DFT results

Crystal, System, Method, Remark, Result
iodine–rhenium neutral-atom pair in isolation, "lowest-energy state found, zero impact parameter, as a function of c.m. collision energy", scalar-relativistic r2SCAN, "not checked against measurements; lacks spin-orbit coupling, which matters here", distance of closest approach (at 1 eV) 2.033 Å; distance of closest approach (at 3 eV) 1.946 Å; distance of closest approach (at 10 eV) 1.778 Å; distance of closest approach (at 30 eV) 1.558 Å; distance of closest approach (at 100 eV) 1.273 Å
strontium–technetium neutral-atom pair in isolation, "lowest-energy state found, zero impact parameter, as a function of c.m. collision energy", scalar-relativistic ωB97M-V, not checked against measurements, distance of closest approach (at 1 eV) 2.048 Å; distance of closest approach (at 3 eV) 1.858 Å; distance of closest approach (at 10 eV) 1.627 Å; distance of closest approach (at 30 eV) 1.405 Å; distance of closest approach (at 100 eV) 1.143 Å; distance of closest approach (at 300 eV) 0.907 Å
molybdenum–gold neutral-atom pair in isolation, "lowest-energy state found, zero impact parameter, as a function of c.m. collision energy", scalar-relativistic Hartree-Fock, not checked against measurements, distance of closest approach (at 1 eV) 2.234 Å; distance of closest approach (at 3 eV) 2.068 Å; distance of closest approach (at 10 eV) 1.795 Å; distance of closest approach (at 30 eV) 1.515 Å; distance of closest approach (at 100 eV) 1.213 Å; distance of closest approach (at 300 eV) 0.971 Å
phosphorus–antimony neutral-atom pair in isolation, "lowest-energy state found, zero impact parameter, as a function of c.m. collision energy", scalar-relativistic ωB97M-V, not checked against measurements, distance of closest approach (at 1000 eV) 0.565 Å
sodium–niobium neutral-atom pair in isolation, "lowest-energy state found, zero impact parameter, as a function of c.m. collision energy", scalar-relativistic MP2, not checked against measurements, distance of closest approach (at 30 eV) 1.261 Å; distance of closest approach (at 100 eV) 0.948 Å; distance of closest approach (at 300 eV) 0.697 Å; distance of closest approach (at 1000 eV) 0.4866 Å; distance of closest approach (at 3000 eV) 0.3177 Å
iron–silver neutral-atom pair in isolation, "lowest-energy state found, zero impact parameter, as a function of c.m. collision energy", scalar-relativistic LDA, not checked against measurements, distance of closest approach (at 1000 eV) 0.604 Å; distance of closest approach (at 3000 eV) 0.4292 Å
chlorine–zinc neutral-atom pair in isolation, "lowest-energy state found, zero impact parameter, as a function of c.m. collision energy", scalar-relativistic ωB97M-V, not checked against measurements, distance of closest approach (at 1000 eV) 0.4984 Å; distance of closest approach (at 3000 eV) 0.331 Å
boron–gold neutral-atom pair in isolation, "lowest-energy state found, zero impact parameter, as a function of c.m. collision energy", scalar-relativistic MP2, not checked against measurements, distance of closest approach (at 1 eV) 1.404 Å; distance of closest approach (at 3 eV) 1.351 Å; distance of closest approach (at 10 eV) 1.231 Å; distance of closest approach (at 30 eV) 1.059 Å; distance of closest approach (at 100 eV) 0.838 Å; distance of closest approach (at 300 eV) 0.635 Å
an isolated pair of neutral Kr and Ir atoms, "lowest electronic state found, head-on collision, by centre-of-mass energy", scalar-relativistic CCSD(T), not checked against measurements, distance of closest approach (at 300 eV) 0.942 Å; distance of closest approach (at 1000 eV) 0.696 Å; distance of closest approach (at 3000 eV) 0.512 Å
vanadium–xenon neutral-atom pair in isolation, "lowest-energy state found, zero impact parameter, as a function of c.m. collision energy", scalar-relativistic ωB97M-V, not checked against measurements, distance of closest approach (at 1000 eV) 0.617 Å; distance of closest approach (at 3000 eV) 0.4354 Å
bromine–tin neutral-atom pair in isolation, "lowest-energy state found, zero impact parameter, as a function of c.m. collision energy", scalar-relativistic PBE0, not checked against measurements, distance of closest approach (at 1 eV) 1.916 Å; distance of closest approach (at 3 eV) 1.842 Å; distance of closest approach (at 10 eV) 1.678 Å; distance of closest approach (at 30 eV) 1.455 Å; distance of closest approach (at 100 eV) 1.165 Å; distance of closest approach (at 300 eV) 0.917 Å
silicon–vanadium neutral-atom pair in isolation, "lowest-energy state found, zero impact parameter, as a function of c.m. collision energy", scalar-relativistic PBE0, not checked against measurements, distance of closest approach (at 1000 eV) 0.4399 Å; distance of closest approach (at 3000 eV) 0.2879 Å
aluminum–mercury neutral-atom pair in isolation, "lowest-energy state found, zero impact parameter, as a function of c.m. collision energy", scalar-relativistic r2SCAN, not checked against measurements, distance of closest approach (at 1000 eV) 0.572 Å; distance of closest approach (at 3000 eV) 0.3976 Å
zinc–thallium neutral-atom pair in isolation, "lowest-energy state found, zero impact parameter, as a function of c.m. collision energy", scalar-relativistic PBE0, not checked against measurements, distance of closest approach (at 300 eV) 0.915 Å; distance of closest approach (at 1000 eV) 0.675 Å; distance of closest approach (at 3000 eV) 0.4974 Å
argon–bismuth neutral-atom pair in isolation, "lowest-energy state found, zero impact parameter, as a function of c.m. collision energy", scalar-relativistic PBE0, not checked against measurements, distance of closest approach (at 300 eV) 0.892 Å; distance of closest approach (at 1000 eV) 0.638 Å; distance of closest approach (at 3000 eV) 0.4445 Å
technetium–lutetium neutral-atom pair in isolation, "lowest-energy state found, zero impact parameter, as a function of c.m. collision energy", scalar-relativistic ωB97M-V, not checked against measurements, distance of closest approach (at 1 eV) 1.813 Å; distance of closest approach (at 3 eV) 1.724 Å; distance of closest approach (at 10 eV) 1.558 Å; distance of closest approach (at 30 eV) 1.371 Å; distance of closest approach (at 100 eV) 1.140 Å; distance of closest approach (at 300 eV) 0.927 Å